Computed values

non-crystalline Al₂O₃, reaction Al-O + HCl → Al-Cl + H-O of one molecule with one Al-O bond, at one 1.77 Å bond picked as typical, with the attacked Al bonded to 5 O, and the leaving O to 3 Al at angles of 130° and 134° to the bond, in the product | r2SCAN+rVV10 (remark: a learned potential made the glass; other bonds change too; the molecule falls apart with no barrier; the attacked bond doesn't fully break) | interatomic distance from the attacked Al center to the leaving-group O: 1.77 angstrom | d(Al–Cl) between the attacked atom and the Cl from the molecule: 2.30 angstrom | distance d(Cl–H) between the molecule's Cl and the H being transferred: 3.40 angstrom | distance between the leaving O and the transferred H: 0.98 angstrom